Zr2PdNi3In2 [No. 115] was studied in r2SCAN meta-GGA, where its cell parameter a equals 4.486 Å and its unit-cell parameter c equals 6.380 Å.
Ca4MgCo3S8 [Fmm2] was studied in DFT (PBEsol), where its mean density of states in a window of roughly ±0.4 eV centred on E_F equals 0.507 states/eV per atom, its DOS spin polarization near E_F equals -11.63 %, its maximum local spin moment equals 0.538 μB and its mixing enthalpy with respect to Pmmn CaMgS2 and Pmmn CaCoS2 equals 79.58 meV per atom.
A (100) film of TiVAl2 (about 8 Å thick ({110} on the underlying tetragonal axes)) was studied in DFT (PBEsol), where its calculated band gap E_g equals 0.00 eV.
Within DFT (PBEsol), the (11-20) surface of K5AuP2 [No. 166] (11.1 Å slab) is found to have an ionisation energy of 2.28 eV.
Within r2SCAN meta-GGA, the (010) surface of Pt5Cu7 [No. 12] (8.1 Å slab) is found to have an E_surf of 1.80 J m⁻².
The (11-20) surface of La2Pt3PdSn2 [No. 156] (6.9 Å slab) was studied in AM05, where its work function Φ equals 3.24 eV.
Within SG4, a neutral vacancy on the chlorine sublattice in Cs2PbPdCl6 [No. 225] (periodic cell with 40 atoms) is found to have a mean density of states in a window of roughly ±0.4 eV centred on E_F of 0.331 states/eV per atom.
Within HSE06 hybrid DFT, a neutral vacancy on the selenium sublattice in AgAlSe2 [No. 166] (28-atom simulation cell, with respect to the elemental phases) (remark: doubtful: it includes the strain energy of another functional's geometry) is found to have a defect formation enthalpy ΔH_f of 3.06 eV.
The (100) surface of MgLaPd2Zn [I-4m2] (6.0 Å film) was studied in PET-OMat-S (machine-learned potential), where its E_surf equals 0.94 J m⁻².
Within HSE06 hybrid DFT, bismuth substituting for tellurium (site 2 of 6) in CsSiTe3 [No. 9] (1/24 substitution) is found to have a cell parameter a of 8.754 Å, a lattice parameter b of 14.16 Å, a unit-cell parameter c of 13.65 Å, a mean shortest interatomic distance from the doping site of 2.677 Å and an atomic volume change ΔΩ/Ω_0 of 0.356 %.
The (110) surface of Co3Al [No. 225] (7.9 Å slab) was studied in r2SCAN meta-GGA, where its E_surf equals 2.18 J m⁻².
Within r2SCAN+rVV10, a neutral Se-on-Sn antisite (site 2 of 2) in TiSn2PtSe8 [P2/m] (24-atom cell, from the pure elements) is found to have a defect formation enthalpy ΔH_f of 1.67 eV.
The (10-11) surface of W4Ni9 [No. 166] (7.9 Å slab) was studied in HSE06 hybrid DFT (remark: doubtful: it includes the strain energy of another functional's geometry), where its E_surf equals 2.63 J m⁻².
LaRh6Si4 [P-6m2] was studied in r2SCAN meta-GGA, where its mean density of states in a window of roughly ±0.4 eV centred on E_F equals 0.345 states/eV per atom.
A 2D sheet of TaWS3Se [No. 6] (N = 2 layers) was studied in HSE06+D3(BJ) (remark: doubtful), where its work function Φ equals 5.74 eV.
Within HISS, OsSi2 [No. 64] is found to have a calculated E_g^dir of 1.832 eV.